Simulation summary

## a-HfO2 (6.7 OH/nm²), full inhibitor layer of benzoic acid (bound by PhCOOH + OH* → C7H5O2* + H2O), 1.19 nm² supercell, coverage of 5.0 molecules/nm²
r²SCAN+rVV10 results
remark: one patch of a glass that a learned potential made
diameter of the largest gap after removing the most weakly bound molecule: 1.9 Å
covered area fraction (van der Waals spheres): 0.98
maximum opening diameter: 0.9 Å
mean molecular height above the surface, measured to the topmost atom: 5.6 Å